Simulation summary

formula & space group & theory & polycrystalline P-wave velocity [km s⁻¹] & speed of sound (shear waves, polycrystal) [km s⁻¹] & Debye temperature (elastic) [K] \\
\hline
Sn$_2$Ge$_7$Si$_3$ & P3m1, No. 156 & DFT-PBEsol & 5.055 & 3.007 & 344.2 \\
TaNbC & Cm, No. 8 & DFT-HSE06 & 6.394 & 3.539 & 489.9 \\
W$_2$RuCu & Cmmm, No. 65 & DFT-PBEsol & 5.357 & 2.760 & 381.3 \\
Cs3BrCl2 & Cmcm & DFT-PBEsol & 2.436 & 1.273 & 121.3 \\